{"compound": "bare ruthenium(0001)", "system": "reaction Si(nBu)(OH)3 → C4H11O3Si* + H* (by C-H scission; Si(nBu)(OH)3 = butyltrihydroxysilane), simulation cell cross-section 1.01 nm²", "method": "r²SCAN+rVV10", "remark": "crowded by its periodic images", "d_TS(C–H) of the bond cleaved in the reaction [angstrom]": 1.50, "lower bound on the imaginary frequency of the transition state [1/cm]": 931}
{"compound": "bare Mo(110)", "system": "reaction OMe* → H2C=O* + H* (ligand's decomposition on a metal; following MeOH → OMe* + H), 1.12 nm² cell", "method": "r²SCAN+rVV10", "d(C–H) at the TS (bond cleaved) [angstrom]": 1.55, "lower bound on the imaginary frequency of the transition state [1/cm]": 1015}